Simulation summary

According to HISS, an interstitial H atom near the interface of a Si4O5N2 layer on Si(001) (1.9 Å from interface 2 in a-Si4O5N2, bonded to 1 N for q = +1 and to 1 Si for q = -1) (remark: one site in one model; shallow levels aren't counted; its depth differs with its charge) has a stable charge with the Fermi level at the VBM of Si of 1 e and a stable charge with the Fermi level at the CBM of Si of -1 e.
According to TASK, Si_2O≡Si dangling bond near the Si(001)/HfO2 interface (0.6 Å into the silicon from its lower (001) interface with HfO2 (interface 2)) (remark: one site in one model; shallow levels aren't counted) has a stable charge with the Fermi level at the VBM of Si of 0.00 e and a stable charge with the Fermi level at the CBM of Si of -1 e.
At the HSE06 level, an interstitial H atom near the interface of a SiO2 layer on Si(110) (interface 2, 3.4 Å deep in Si, 2 bonded Si neighbours when charged +1, 1 when charged -1) (remark: one site in one model; shallow levels aren't counted; its depth differs with its charge) shows a stable charge with the Fermi level at the VBM of Si of 1 e and a stable charge with the Fermi level at the CBM of Si of -1 e.
According to HISS, a threefold-coordinated Si atom bonded to two Si and one O near the interface in HfO2 on Si(001) with a nitrided SiO2 interlayer (0.4 Å into the silicon from its lower (001) interface with SiO2 (interface 4)) (remark: one site in one model; shallow levels aren't counted) has a stable charge with the Fermi level at the VBM of Si of 1 e and a stable charge with the Fermi level at the CBM of Si of 0.00 e.
According to TASK, V_O near the interfaces of a Hf0.5Zr0.5O2/SiO2 bilayer on Si(001) (2.6 Å into the amorphous SiO2 from interface 3, the second interface of SiO2 with Hf0.5Zr0.5O2, at a site bonded to 1 Hf + 1 Si) (remark: one site in one model; shallow levels aren't counted) has a stable charge with the Fermi level at the VBM of Si of 2 e and a stable charge with the Fermi level at the CBM of Si of 0.00 e.
According to TASK, an interstitial H atom near the interface of a Si3N4 layer on Si(001) (1.5 Å from interface 1 in a-Si3N4, bonded to 1 N for q = +1 and to 1 Si for q = -1) (remark: one site in one model; shallow levels aren't counted) has a stable charge with the Fermi level at the VBM of Si of 1 e and a stable charge with the Fermi level at the CBM of Si of -1 e.
According to HSE06, an interstitial H atom near the interface of an Al2O3 layer on Si(001) (6.4 Å into the amorphous Al2O3 from interface 2, the lower (001) face of Si against Al2O3, bonded to 1 O at charge +1, bonded to 2 Al at charge -1) (remark: one site in one model; shallow levels aren't counted) has a stable charge with the Fermi level at the VBM of Si of 1 e and a stable charge with the Fermi level at the CBM of Si of -1 e.